Simulation summary

| Formula | System | Theory | Remark | Initial-state contribution to the O 1s binding energy shift from the average over O atoms in the defect-free film [eV] | Initial-state O 1s core-level shift (CLS) from the same atom's binding energy in the pristine structure [eV] |
|---|---|---|---|---|---|
| low-density a-InGaZnO4 (ρ = 4.75 g/cm³) | O atom (bonded to 1 In and 2 Zn; 3.83 Å from the defect) at an O vacancy holding one H (charge +1; as H on metal; the missing O was bonded to 1 In, 1 Ga and 2 Zn; nearest metals Zn at 1.7 Å, Zn at 1.9 Å, Ga at 2.2 Å, In at 2.5 Å and Zn at 3.1 Å) | DFT (r2SCAN) | not checked against measurements; a learned potential made the glass; without the cell's charged background, about 0.2 eV higher per unit of positive charge; with the core hole its sign may differ | -0.71 | 0.04 |